We ran DFT (r2SCAN) on an O atom (bonded to 2 In and 1 Zn; 3.83 Å from the defect) at an O vacancy (charge 0; the missing O was bonded to 1 In, 1 Ga and 1 Zn; nearest metals Ga at 1.5 Å, In at 1.9 Å, Zn at 3.0 Å, Zn at 3.4 Å and Zn at 3.7 Å) in amorphous InGaZnO4 of low density (5.24 g/cm³) (remark: such values missed their lab check; a learned potential made the glass) and found that its C_Q (e²qQ/h) of ¹⁷O is 4.83 MHz and its quadrupolar asymmetry is 0.34.